First-principles data

## orthorhombic ordered Li<sub>2</sub>MgSi<sub>0.5</sub>Sn<sub>0.5</sub> (space group Cmm2), V<sub>Si</sub><sup>0</sup>, 32-atom simulation cell, with respect to the elemental phases
SevenNet-l3i5 (machine-learned potential) results
E<sub>form</sub>: 1.60 eV

## tetragonal AlIn<sub>2</sub>P<sub>2</sub>Sb (space group I4mm), H<sub>i</sub><sup>0</sup>, 30-atom simulation cell, with respect to the elemental phases
PET-OMAD-S (machine-learned potential) results
E<sub>form</sub>: -0.09 eV

## hexagonal ordered InSe<sub>0.5</sub>S<sub>0.5</sub> (space group P-6m2), S<sub>i</sub><sup>0</sup>, 32-atom simulation cell, with respect to the elemental phases
r2SCAN+rVV10 results
remark: doubtful: it includes the strain energy of another functional's geometry
E<sub>form</sub>: -0.19 eV

## trigonal Hg<sub>6</sub>SSe<sub>2</sub>Te<sub>3</sub> (space group P3m1), V<sub>Se</sub><sup>0</sup> (site 1 of 2), 36-atom simulation cell, with respect to the elemental phases
DFT-PBEsol results
E<sub>form</sub>: 1.64 eV